DFT results

* Ba-doped polar orthorhombic ZrO2 (Pca2₁) with Ba on 3.12% of cation sites and charge-compensating vacancies on 1.56% of O sites, coherently strained (001) film, 0% biaxial, disorder represented by one Zr31BaO63 quasirandom cell, single ferroelectric domain, 1-axis long, 3-axis parallel to the fluorite-referenced polarization: LDA (remark: not checked against measurements) elastic constant C44 84 GPa, elastic constant C55 86 GPa, elastic constant C66 116 GPa